Computed values

We ran r2SCAN on Mg2HfPt3 in P-3m1 and found that its Hf–Pt nearest-neighbor distance is 2.70 angstrom and its Mg–Pt nearest-neighbor distance is 2.72 angstrom.
We ran r2SCAN+rVV10 on monoclinic SnSc2Te4 in C2/m, monoclinic and found that its principal EFG component Vzz at the Sc site is -0.38 ×10²¹ V/m², its quadrupole asymmetry parameter for scandium is 0.46, its unsigned quadrupole coupling constant (QCC) of Sc is 2.05 MHz, its highest Sc NQR frequency is 0.429 MHz, its principal EFG component Vzz at the Sn site is 1.14 ×10²¹ V/m² and its quadrupole asymmetry parameter for tin is 0.26.
When monoclinic Fr2GeB4O9 in C2, monoclinic is calculated with r2SCAN, the E_f is -2.42 eV/atom.
We ran r2SCAN+rVV10 shifted to the HSE06 gap on CsK2Cd2Cl7 in I4/mmm and found that its photon energy hν at the 1 per micron onset of direct absorption is 4.43 eV, its calculated absorption onset relative to the band gap is 0.50 eV, its photon energy hν at the 10 per micron onset of direct absorption is 5.98 eV, its absorption coefficient at 589 nm from direct transitions is 0.00 per μm and its ideal PCE at 0.5 μm absorber thickness (direct transitions only) is 0.0 %.